DFT results

According to r2SCAN+U, Co2RbO3 in Cc, No. 9 has a formation energy of -1.3 eV/atom.
At the r²SCAN level, Li2MnClF4 in C2/m shows a largest atomic moment of 3.16 μB and a magnetisation of 0.00 T.